Computed values

With r2SCAN+rVV10, we obtain for triclinic Bi₂CrS₄ (P1̄, #2) a formation energy of -0.60 eV per atom.
Calculations on Pt2ScInTe5 (P3m1) with r2SCAN+rVV10 yield a formation energy of -0.65 eV per atom.
With DFT (r2SCAN), we obtain for triclinic BIn₉ (P1̄, #2) a formation energy of 0.04 eV per atom.
Calculations on triclinic O₅Pb₂Zr (P1̄, #2) with r2SCAN+rVV10 yield a formation energy of -2.10 eV per atom.
With r2SCAN+U, we obtain for triclinic AgCoCsF₆ (P1̄, #2) a formation energy of -2.15 eV per atom.
With DFT (r2SCAN), we obtain for monoclinic CuHfO₃ (P2₁, #4) a formation energy of -2.55 eV per atom.
With DFT (r2SCAN), we obtain for triclinic Nb₁₁O₅₂Tc₇ (P1, #1) a formation energy of -2.22 eV per atom.
With DFT (r2SCAN), we obtain for monoclinic La₂NbO₄ (Cm, #8) a formation energy of -3.20 eV per atom.
With DFT (r2SCAN), we obtain for rhombohedral C₃₉Ti₂₄W₃₂ (R3̄m, #166) a formation energy of -0.57 eV per atom.
Calculations on triclinic FeNb₂O₇ (P1̄, #2) with r2SCAN+U+rVV10 yield a formation energy of -2.48 eV per atom.
Calculations on trigonal B₄F₂₈Mg₂Si₃ (P3, #143) with DFT (r2SCAN) yield a formation energy of -3.32 eV per atom.
Calculations on InZrTaN4 (R3m) with DFT (r2SCAN) yield a formation energy of -0.99 eV per atom.